First-principles data

W$_{2}$Hf$_{3}$C$_{5}$ (space group I$\bar{4}$m2, No. 119) | PET-MAD-S 1.6 (machine-learned potential) | bulk modulus K: 193 GPa
simple cubic Sb | DFT (PBE) | bulk modulus K: 57 GPa; vs observed: Sb (R-3m): bulk modulus 41.1 GPa (298 K)
Pd$_{2}$Si (space group Fm$\bar{3}$m, No. 225) | DFT (PBE) | bulk modulus K: 159 GPa
PtAu (space group R$\bar{3}$m, No. 166) | DFT (PBEsol) | bulk modulus K: 230 GPa
Cd$_{4}$ZnO$_{5}$ (space group I4/m, No. 87) | MACE-MPA-0 (machine-learned potential) | bulk modulus K: 129 GPa
Ta$_{3}$CB$_{2}$ (space group Amm2, No. 38) | MACE-MPA-0 (machine-learned potential) | bulk modulus K: 215 GPa
4H-Ge (space group P63/mmc) | GFN1-xTB (tight binding) | bulk modulus K: 70 GPa; vs observed: Ge (Fd-3m): bulk modulus 76.8 GPa
akimotoite (MgSiO$_{3}$) | rigid-ion Morse (force field) | bulk modulus K: 190 GPa; vs observed: bulk modulus 212 GPa (ilmenite, adiabatic)
LuIn$_{3}$O$_{6}$ (space group R3, No. 146) | SevenNet-0+D3(BJ) (machine-learned potential) | bulk modulus K: 156 GPa
Hf$_{2}$ZrTi$_{2}$N$_{5}$ (space group R3m, No. 160) | PET-OMat-S (machine-learned potential) | bulk modulus K: 252 GPa
CaZnFe$_{4}$O$_{8}$ (space group R3m, No. 160) | rigid-ion Morse (force field) | bulk modulus K: 181 GPa
WMoS$_{2}$Se$_{2}$ (space group P$\bar{6}$m2, No. 187) | PBE+D3(BJ) | bulk modulus K: 61 GPa
Ru$_{2}$CoPdSi$_{8}$ (space group R3m, No. 160) | PET-OMat-S (machine-learned potential) | bulk modulus K: 152 GPa
HfTaSi2 (space group Pmmm) | PET-MAD-S 1.6 (machine-learned potential) | bulk modulus K: 139 GPa
Ag$_{3}$Ni (space group Pm$\bar{3}$m, No. 221) | DFT (PBE) | bulk modulus K: 113 GPa
brucite H$_{2}$MgO$_{2}$ | r2SCAN+rVV10 | bulk modulus K: 61 GPa; vs observed: bulk modulus 39.6 GPa (brucite)